First-principles data

Tm4SiN3 (P63/mmc) was studied in r²SCAN (remark: 4f moments left out), where its magnetic moment equals 0.00 μ_B/atom.

Mn2Mg3Na5Se10 (C2/m) was studied in r²SCAN, where its crystallographic density Dx equals 4.13 g/cm^3, its decomposition energy (negative if stable) equals 30 meV atom⁻¹, its atomisation energy per atom equals 3.23 eV per atom and its N(EF) equals 0.29 per eV per atom.